Within optB88-vdW, a neutral Ba-on-Sr antisite (12-fold site) in BaSr2Zn (P4mm) (32-atom cell, from the pure elements) (remark: doubtful: it includes the strain energy of another functional's geometry) is found to have a formation enthalpy of 0.0 eV.
Pb$_{12}$Sn$_4$Se$_4$AsTe$_{11}$ (R3m) was studied in HSE06, where its calculated widest DOS gap near the Fermi level E$_F$ equals 0.663 eV and its calculated E$_{gap}$ (HOMO-LUMO) equals 0.000 eV.
Within MACE-MPA-0 (machine-learned potential), MoFePtNi (I$\bar{4}$m2) is found to have a Hill shear modulus of 104.0 GPa, a modulus of elasticity (Hill average) of 272.2 GPa, an elastic modulus C$_{11}$ of 301.7 GPa, an elastic modulus C$_{12}$ of 199.8 GPa, an elastic modulus C$_{13}$ of 183.0 GPa and an elastic modulus C$_{33}$ of 422.6 GPa.
Substitutional Al on the In site (site 1 of 3) in ScIn$_3$GaN$_5$ (R3m) (1 in 9) was studied in r2SCAN, where its energy of substitution equals -3.0 eV.
Within r2SCAN, substitutional P on the Te site (next to 6 Ca) in SrCa$_2$Te$_3$ (P$\bar{3}$m1) (16.7% P) is found to have a M$_{tot}$ per cell of 1 Bohr magnetons.
Within HSE06, Al substituting for Zn (6-fold site) in Zn2VO4 (Imma) (1 in 8) is found to have an energy of substitution of -3.8 eV.
Within HSE06, Rh$_4$Ni (1 0 1) (I4/m) (9.4 Å film) is found to have a density of states N(E) averaged over approximately E$_F$ ± 0.2 eV of 0.908 states/eV per atom.
Within LDA, CdHg$_2$Mg$_2$S$_4$Se (Imm2) is found to have a calculated band-gap energy of 0.0 eV.